First-principles data

When a surface O atom (bonded to 3 Hf, and to O of the adsorbate; 1.3 Å below the adsorbate-free surface's top heavy atom) beside adsorbed atomic O on OH-terminated m-HfO$_{2}$($\bar{1}$11) (terminal OH: 2.3 nm⁻², bridging OH: 2.3 nm⁻²) (coverage 0.76 per nm²) is calculated with r²SCAN+rVV10, the shortest bond length O-Hf is 2.24 Å, the longest bond length O-Hf is 2.27 Å and the bond length O-O (to the adsorbate) is 1.48 Å.